Relaxed structures from a DFT study of interstitial V at the 90° Shockley partial in Si (Fd-3m)

They can include metastable forms and reference structures, such as a clean host or a free molecule. Learned potentials proposed many of the starting structures, and made any amorphous part.

The defect in the dipole's cell (Si576V, charge +2, net moment 3 μB), relaxed in r2SCAN:
577
Lattice="18.8602 -18.9094 0.0129 21.0645 18.9094 -0.0214 0 0 15.3992" pbc="T T T"
Si 19.648 -16.152 0.02
Si 21.835 -15.347 0.02
Si 15.092 -12.99 0.02
Si 21.742 -12.991 0.015
Si 17.312 -12.195 0.019
Si 23.927 -12.161 0.013
Si 10.551 -9.78 0.019
Si 17.267 -9.832 0.015
Si 23.9 -9.82 0.008
Si 19.494 -9.05 0.012
Si 19.519 -6.691 0.012
Si 8.257 -5.879 0.012
Si 15.076 -5.891 0.007
Si 21.747 -5.904 0.008
Si 28.339 -5.937 0.02
Si 28.38 -3.591 0.026
Si 8.186 -3.505 0
Si 15.169 -3.525 0.005
Si 21.847 -3.546 0.007
Si 3.682 -2.758 0.021
Si 17.443 -2.755 0.005
Si 24.082 -2.762 -0.002
Si 17.736 -0.405 0.013
Si 1.087 0.395 0.03
Si 20.254 2.747 0.005
Si 34.047 2.699 0.019
Si 7.342 2.791 0.002
Si 13.744 2.895 0.016
Si 29.247 3.387 0.031
Si 22.502 3.545 0.005
Si 15.953 3.606 0.006
Si 36.248 3.562 0.004
V 31.633 4.242 0.03
Si 29.337 5.838 0.024
Si 16.014 5.941 0.008
Si 22.611 5.903 0.003
Si 18.224 6.711 0.002
Si 24.855 6.683 0.007
Si 31.614 6.741 0.022
Si 24.887 9.049 0.004
Si 11.643 9.061 -0.011
Si 18.246 9.057 0.004
Si 13.848 9.824 0.023
Si 20.453 9.849 -0.002
Si 27.121 9.831 0.016
Si 20.422 12.204 -0.004
Si 27.102 12.208 0.003
Si 16.02 12.937 -0.013
Si 22.63 12.995 -0.005
Si 22.539 15.353 -0.007
Si 18.105 16.134 -0.011
Si 30.596 -2.865 0.148
Si 3.353 -0.399 0.082
Si 7.631 0.428 0.073
Si 13.826 12.157 0.055
Si 13.349 0.614 0.263
Si 31.141 -0.622 0.655
Si 11.136 0.617 1.255
Si 33.335 -0.614 1.666
Si 11.721 -3.419 1.807
Si 10.579 2.868 1.76
Si 16.335 -16.152 1.944
Si 18.534 -15.343 1.944
Si 18.431 -12.988 1.943
Si 25.026 -12.96 1.923
Si 13.93 -12.238 1.94
Si 20.638 -12.196 1.939
Si 13.901 -9.847 1.94
Si 20.6 -9.841 1.935
Si 27.187 -9.82 1.906
Si 16.144 -9.056 1.943
Si 29.405 -9.098 1.925
Si 22.808 -9.043 1.935
Si 29.399 -6.778 1.931
Si 16.169 -6.68 1.944
Si 22.833 -6.693 1.932
Si 9.435 -6.622 1.934
Si 18.417 -5.906 1.938
Si 25.049 -5.913 1.924
Si 11.689 -5.818 1.874
Si 25.135 -3.562 1.926
Si 4.836 -3.534 1.95
Si 18.516 -3.542 1.941
Si 33.75 -2.905 1.928
Si 20.768 -2.753 1.93
Si 14.058 -2.699 1.909
Si 21.04 -0.402 1.913
Si 27.598 -0.437 1.881
Si 23.312 0.386 1.864
Si 37.715 0.399 1.917
Si 23.604 2.735 1.918
Si 4.079 2.76 1.935
Si 16.965 2.756 1.936
Si 19.191 3.547 1.933
Si 25.895 3.496 1.932
Si 6.23 3.608 1.906
Si 12.713 3.731 1.921
Si 19.295 5.902 1.928
Si 25.979 5.87 1.92
Si 12.735 6.037 1.93
Si 14.949 6.739 1.934
Si 21.518 6.699 1.928
Si 8.344 6.767 1.862
Si 28.261 9.033 1.937
Si 14.953 9.066 1.944
Si 21.552 9.058 1.926
Si 17.152 9.847 1.928
Si 23.776 9.848 1.927
Si 17.117 12.19 1.926
Si 23.754 12.212 1.924
Si 19.309 12.987 1.921
Si 25.977 13.009 1.928
Si 19.214 15.338 1.913
Si 21.399 16.141 1.916
Si 21.088 18.499 1.926
Si 9.419 -9.027 1.965
Si 31.592 -6.015 2.017
Si 27.353 -2.796 1.954
Si 7.058 -2.704 1.958
Si 14.529 -0.371 2.01
Si 4.482 0.413 2.002
Si 16.747 0.402 1.961
Si 30.373 2.636 2.048
Si 32.793 3.363 2.031
Si 32.75 5.842 1.971
Si 28.244 6.629 1.982
Si 31.574 -3.689 2.085
Si 6.795 -0.338 2.108
Si 29.803 0.318 2.305
Si 11.235 -0.339 3.462
Si 34.261 0.31 3.682
Si 9.469 3.683 3.695
Si 26.091 -9.071 3.838
Si 26.092 -6.744 3.849
Si 12.795 -6.624 3.829
Si 24.073 -2.763 3.847
Si 10.66 -2.646 3.756
Si 24.288 -0.409 3.823
Si 36.578 -0.425 3.787
Si 1.106 0.403 3.847
Si 26.507 0.364 3.774
Si 13.685 2.784 3.827
Si 22.517 3.541 3.847
Si 36.245 3.542 3.844
Si 22.625 5.904 3.846
Si 9.451 6.008 3.764
Si 24.871 6.687 3.847
Si 18.236 9.039 3.849
Si 24.906 9.062 3.846
Si 20.413 12.194 3.847
Si 27.146 12.254 3.847
Si 22.62 12.985 3.846
Si 22.521 15.341 3.841
Si 18.113 16.138 3.839
Si 19.652 -16.148 3.871
Si 21.837 -15.342 3.871
Si 15.074 -13.004 3.872
Si 21.738 -12.992 3.865
Si 17.299 -12.208 3.865
Si 23.93 -12.194 3.858
Si 10.551 -9.856 3.874
Si 23.891 -9.852 3.856
Si 17.268 -9.845 3.864
Si 19.493 -9.059 3.86
Si 12.781 -9.023 3.855
Si 19.522 -6.699 3.858
Si 28.307 -6.043 3.852
Si 15.057 -5.866 3.867
Si 21.746 -5.906 3.856
Si 8.32 -5.799 3.87
Si 28.329 -3.736 3.861
Si 21.846 -3.551 3.851
Si 34.82 -3.615 3.88
Si 15.128 -3.489 3.871
Si 8.312 -3.384 3.856
Si 3.657 -2.767 3.865
Si 17.421 -2.741 3.867
Si 3.338 -0.407 3.871
Si 17.721 -0.392 3.922
Si 13.431 0.427 3.901
Si 19.992 0.396 3.872
Si 20.267 2.747 3.854
Si 26.976 2.691 3.878
Si 34.041 2.674 3.905
Si 7.296 2.892 3.857
Si 15.901 3.555 3.857
Si 29.348 5.825 3.931
Si 15.992 5.907 3.858
Si 31.591 6.649 3.884
Si 18.206 6.689 3.851
Si 11.643 6.772 3.851
Si 11.638 9.092 3.857
Si 13.855 9.816 3.876
Si 20.443 9.839 3.851
Si 27.145 9.861 3.858
Si 13.84 12.139 3.907
Si 16.019 12.952 3.86
Si 30.461 -2.87 4.016
Si 29.31 3.433 3.989
Si 7.705 0.603 4.125
Si 29.902 -0.618 4.527
Si 9.908 0.608 5.125
Si 27.69 -0.618 5.52
Si 10.446 2.852 5.628
Si 11.711 -3.43 5.741
Si 33.412 -0.439 5.718
Si 37.703 0.391 5.707
Si 8.357 6.747 5.714
Si 21.109 18.506 5.744
Si 16.315 -16.16 5.798
Si 18.519 -15.355 5.796
Si 18.418 -12.997 5.794
Si 25.024 -12.945 5.797
Si 13.945 -12.198 5.792
Si 20.627 -12.206 5.79
Si 20.59 -9.852 5.788
Si 13.92 -9.824 5.777
Si 27.194 -9.83 5.759
Si 22.798 -9.06 5.78
Si 29.399 -9.067 5.793
Si 9.425 -9.04 5.798
Si 16.156 -9.043 5.785
Si 16.183 -6.677 5.78
Si 22.816 -6.714 5.782
Si 29.395 -6.745 5.8
Si 9.435 -6.64 5.789
Si 31.599 -6.002 5.839
Si 18.427 -5.904 5.782
Si 25.027 -5.946 5.774
Si 11.682 -5.827 5.767
Si 4.821 -3.552 5.78
Si 25.086 -3.611 5.776
Si 18.531 -3.546 5.779
Si 27.296 -2.901 5.765
Si 20.781 -2.752 5.778
Si 33.704 -2.801 5.783
Si 7.029 -2.708 5.773
Si 14.019 -2.693 5.819
Si 21.06 -0.403 5.789
Si 4.32 0.407 5.823
Si 16.588 0.408 5.845
Si 23.299 0.401 5.77
Si 4.081 2.771 5.784
Si 16.953 2.75 5.784
Si 23.595 2.75 5.779
Si 19.187 3.54 5.776
Si 25.868 3.528 5.782
Si 32.849 3.516 5.808
Si 6.238 3.63 5.801
Si 12.659 3.584 5.754
Si 12.703 5.929 5.761
Si 19.293 5.899 5.775
Si 25.966 5.893 5.781
Si 32.792 5.888 5.789
Si 14.915 6.696 5.783
Si 21.52 6.69 5.772
Si 28.218 6.671 5.82
Si 14.936 9.035 5.797
Si 21.553 9.049 5.772
Si 28.256 9.055 5.79
Si 17.143 9.815 5.775
Si 23.777 9.835 5.773
Si 17.121 12.156 5.771
Si 23.75 12.2 5.768
Si 19.306 12.985 5.771
Si 25.971 12.993 5.771
Si 19.22 15.341 5.767
Si 21.407 16.144 5.767
Si 31.576 -3.678 5.891
Si 6.529 -0.374 5.884
Si 14.265 -0.332 5.947
Si 30.633 2.673 5.889
Si 31.229 0.366 6.17
Si 9.815 -0.372 7.31
Si 26.77 0.328 7.534
Si 10.409 -2.68 7.598
Si 24.447 -0.414 7.637
Si 34.522 0.366 7.6
Si 9.465 3.676 7.587
Si 9.442 5.998 7.641
Si 19.649 -16.152 7.721
Si 21.835 -15.348 7.721
Si 15.078 -12.994 7.719
Si 21.74 -12.991 7.716
Si 17.298 -12.198 7.719
Si 23.925 -12.162 7.713
Si 10.552 -9.859 7.72
Si 17.266 -9.834 7.715
Si 23.899 -9.821 7.708
Si 19.491 -9.05 7.712
Si 12.786 -9.047 7.701
Si 26.107 -9.04 7.685
Si 12.816 -6.662 7.677
Si 19.52 -6.691 7.712
Si 26.126 -6.701 7.699
Si 8.258 -5.882 7.713
Si 15.072 -5.893 7.707
Si 21.748 -5.902 7.708
Si 28.338 -5.936 7.72
Si 28.38 -3.591 7.727
Si 34.811 -3.639 7.682
Si 8.187 -3.508 7.7
Si 15.169 -3.527 7.705
Si 21.85 -3.544 7.707
Si 3.683 -2.759 7.72
Si 17.442 -2.755 7.704
Si 24.085 -2.756 7.698
Si 17.737 -0.406 7.712
Si 36.73 -0.416 7.663
Si 1.087 0.395 7.73
Si 19.975 0.398 7.693
Si 20.257 2.747 7.704
Si 27.018 2.688 7.664
Si 34.026 2.699 7.718
Si 7.34 2.79 7.702
Si 13.744 2.895 7.716
Si 29.323 3.434 7.741
Si 22.506 3.544 7.703
Si 15.953 3.606 7.706
Si 36.231 3.552 7.707
Si 29.36 5.829 7.722
Si 16.015 5.941 7.708
Si 22.612 5.902 7.703
Si 11.646 6.739 7.681
Si 18.226 6.711 7.702
Si 24.855 6.681 7.706
Si 31.604 6.65 7.708
Si 24.889 9.047 7.703
Si 11.643 9.061 7.689
Si 18.247 9.057 7.703
Si 13.847 9.825 7.722
Si 20.454 9.848 7.698
Si 27.123 9.832 7.715
Si 20.423 12.203 7.695
Si 27.103 12.207 7.702
Si 16.02 12.936 7.686
Si 22.631 12.994 7.695
Si 22.54 15.352 7.693
Si 18.106 16.129 7.688
Si 3.352 -0.4 7.782
Si 7.631 0.428 7.772
Si 13.825 12.158 7.753
Si 30.593 -2.86 7.851
Si 13.349 0.614 7.963
Si 31.13 -0.617 8.354
Si 11.136 0.617 8.954
Si 33.335 -0.617 9.349
Si 11.721 -3.421 9.507
Si 10.579 2.868 9.46
Si 16.336 -16.152 9.636
Si 18.534 -15.343 9.645
Si 18.425 -12.988 9.641
Si 25.025 -12.96 9.623
Si 13.899 -12.25 9.64
Si 20.633 -12.197 9.639
Si 13.897 -9.858 9.63
Si 20.599 -9.842 9.634
Si 27.187 -9.821 9.606
Si 16.136 -9.059 9.64
Si 29.404 -9.098 9.624
Si 9.428 -9.039 9.643
Si 22.808 -9.043 9.634
Si 29.399 -6.779 9.63
Si 16.168 -6.684 9.642
Si 22.833 -6.693 9.631
Si 9.437 -6.633 9.633
Si 18.415 -5.906 9.637
Si 25.049 -5.913 9.624
Si 11.688 -5.821 9.57
Si 25.136 -3.561 9.625
Si 18.517 -3.543 9.64
Si 33.749 -2.905 9.624
Si 20.768 -2.753 9.629
Si 14.058 -2.699 9.608
Si 21.042 -0.401 9.611
Si 27.604 -0.435 9.577
Si 23.313 0.388 9.559
Si 37.716 0.398 9.611
Si 23.614 2.736 9.616
Si 4.078 2.759 9.635
Si 16.965 2.756 9.636
Si 32.72 3.389 9.617
Si 19.191 3.547 9.631
Si 25.905 3.491 9.608
Si 6.229 3.607 9.606
Si 12.712 3.731 9.62
Si 32.726 5.802 9.625
Si 19.296 5.902 9.629
Si 25.981 5.867 9.618
Si 12.735 6.038 9.629
Si 14.949 6.739 9.633
Si 21.519 6.699 9.627
Si 8.343 6.766 9.561
Si 28.264 9.033 9.637
Si 14.953 9.067 9.643
Si 21.553 9.058 9.626
Si 17.152 9.846 9.627
Si 23.777 9.847 9.625
Si 17.118 12.189 9.625
Si 23.755 12.211 9.624
Si 19.31 12.985 9.621
Si 25.978 13.009 9.627
Si 19.216 15.335 9.612
Si 21.4 16.14 9.615
Si 21.087 18.498 9.626
Si 31.592 -6.016 9.717
Si 4.836 -3.534 9.65
Si 27.353 -2.792 9.653
Si 7.058 -2.705 9.657
Si 14.529 -0.371 9.709
Si 4.481 0.413 9.702
Si 16.747 0.402 9.66
Si 30.377 2.635 9.721
Si 28.238 6.635 9.65
Si 31.574 -3.692 9.782
Si 6.794 -0.339 9.808
Si 29.801 0.331 10.013
Si 11.235 -0.339 11.162
Si 34.263 0.304 11.363
Si 9.47 3.683 11.395
Si 26.09 -9.072 11.538
Si 12.778 -9.028 11.546
Si 26.092 -6.744 11.548
Si 12.794 -6.627 11.525
Si 21.845 -3.552 11.55
Si 24.071 -2.764 11.545
Si 10.66 -2.646 11.454
Si 24.285 -0.41 11.519
Si 36.578 -0.428 11.481
Si 1.106 0.403 11.546
Si 26.504 0.361 11.469
Si 34.028 2.67 11.464
Si 13.685 2.784 11.527
Si 22.517 3.541 11.54
Si 36.236 3.537 11.535
Si 22.626 5.904 11.548
Si 9.451 6.008 11.463
Si 24.872 6.687 11.541
Si 18.236 9.039 11.549
Si 24.906 9.062 11.545
Si 20.413 12.194 11.547
Si 27.146 12.254 11.548
Si 22.619 12.985 11.546
Si 22.521 15.34 11.541
Si 18.113 16.136 11.536
Si 19.652 -16.149 11.57
Si 21.837 -15.342 11.572
Si 15.066 -13.01 11.557
Si 21.738 -12.992 11.563
Si 17.293 -12.211 11.566
Si 23.93 -12.195 11.557
Si 10.551 -9.866 11.563
Si 23.891 -9.852 11.555
Si 17.266 -9.847 11.559
Si 19.491 -9.06 11.559
Si 19.52 -6.701 11.556
Si 28.307 -6.045 11.551
Si 15.056 -5.868 11.564
Si 21.745 -5.907 11.555
Si 8.32 -5.798 11.562
Si 28.328 -3.737 11.559
Si 34.821 -3.616 11.574
Si 15.127 -3.491 11.569
Si 8.312 -3.384 11.555
Si 3.656 -2.767 11.565
Si 17.421 -2.743 11.566
Si 3.338 -0.407 11.572
Si 17.721 -0.393 11.621
Si 13.431 0.427 11.601
Si 19.992 0.396 11.569
Si 20.267 2.747 11.553
Si 26.968 2.689 11.568
Si 7.296 2.892 11.557
Si 15.901 3.555 11.556
Si 29.345 5.824 11.602
Si 15.991 5.907 11.557
Si 31.59 6.635 11.551
Si 18.206 6.689 11.551
Si 11.643 6.772 11.551
Si 11.638 9.092 11.557
Si 13.856 9.814 11.575
Si 20.443 9.839 11.551
Si 27.145 9.861 11.552
Si 13.841 12.137 11.606
Si 16.019 12.951 11.559
Si 30.465 -2.879 11.717
Si 29.297 3.432 11.651
Si 7.705 0.603 11.824
Si 29.898 -0.63 12.216
Si 9.908 0.608 12.824
Si 27.687 -0.624 13.212
Si 10.446 2.852 13.328
Si 11.711 -3.429 13.439
Si 33.421 -0.442 13.404
Si 37.7 0.39 13.403
Si 32.894 3.452 13.412
Si 8.358 6.747 13.413
Si 21.108 18.506 13.444
Si 16.311 -16.163 13.485
Si 18.518 -15.356 13.495
Si 18.42 -12.998 13.49
Si 25.025 -12.945 13.496
Si 13.954 -12.213 13.496
Si 20.628 -12.207 13.489
Si 20.59 -9.852 13.486
Si 13.914 -9.832 13.468
Si 27.194 -9.83 13.458
Si 16.154 -9.051 13.482
Si 22.798 -9.061 13.479
Si 29.4 -9.068 13.492
Si 9.417 -9.033 13.473
Si 16.179 -6.682 13.478
Si 22.815 -6.716 13.481
Si 29.396 -6.746 13.499
Si 9.434 -6.631 13.486
Si 31.601 -6.007 13.539
Si 18.425 -5.908 13.481
Si 25.026 -5.948 13.473
Si 11.683 -5.826 13.462
Si 4.82 -3.551 13.481
Si 25.084 -3.613 13.474
Si 18.528 -3.549 13.478
Si 27.294 -2.905 13.464
Si 20.779 -2.755 13.477
Si 33.707 -2.806 13.479
Si 7.028 -2.707 13.471
Si 14.019 -2.693 13.518
Si 21.056 -0.405 13.488
Si 4.32 0.407 13.522
Si 16.588 0.408 13.544
Si 23.295 0.398 13.466
Si 30.601 2.624 13.539
Si 23.583 2.748 13.477
Si 4.083 2.771 13.483
Si 16.952 2.75 13.483
Si 19.187 3.54 13.475
Si 25.854 3.533 13.461
Si 6.239 3.63 13.501
Si 12.659 3.584 13.454
Si 12.703 5.929 13.461
Si 19.292 5.899 13.475
Si 25.965 5.896 13.482
Si 32.786 5.876 13.464
Si 14.915 6.695 13.483
Si 21.52 6.69 13.472
Si 28.225 6.668 13.491
Si 14.936 9.035 13.497
Si 21.552 9.049 13.473
Si 28.252 9.056 13.489
Si 17.143 9.815 13.475
Si 23.776 9.836 13.471
Si 17.121 12.157 13.471
Si 23.749 12.2 13.468
Si 19.305 12.986 13.471
Si 25.97 12.994 13.47
Si 19.218 15.343 13.466
Si 21.406 16.144 13.467
Si 31.579 -3.684 13.589
Si 6.529 -0.373 13.584
Si 14.265 -0.332 13.647
Si 31.232 0.339 13.863
Si 9.815 -0.371 15.009
Si 26.762 0.302 15.23
Si 10.409 -2.679 15.297
Si 24.435 -0.419 15.336
Si 34.509 0.354 15.302
Si 9.466 3.676 15.287
Si 9.442 5.998 15.341
Si 12.81 -9.037 15.4
Si 26.108 -9.04 15.384
Si 12.818 -6.651 15.376
Si 26.126 -6.701 15.398
Si 34.811 -3.636 15.383
Si 36.731 -0.407 15.364
Si 19.975 0.398 15.393
Si 26.944 2.666 15.366
Si 11.647 6.739 15.381
